Computed values

HNSr (Cmcm, #63), (001) surface, 13.6 Å thick film; HISS; electron affinity: 0.96 eV
Ca4PbTe5 (I4/mmm, #139), (100) surface, 4.5 Å thick film; PBEsol; electron affinity: 3.03 eV